Simulation summary

Calculations on Rh(C2H4)2(acac) adsorbed on Rh(211) precovered with 7.9 O per nm² (1.78 nm² cell, acac: acetylacetonate) with rev-vdW-DF2 (remark: the surface itself rearranges) yield a d(C_ads–Rh_surf), shortest of 2.19 Å, a longest intra-adsorbate Rh-C bond length of 2.14 Å, a r_max(C–C), adsorbate-internal bonds of 1.50 Å, a longest intra-adsorbate Rh-O bond length of 2.08 Å and a longest intra-adsorbate C-O bond length of 1.27 Å.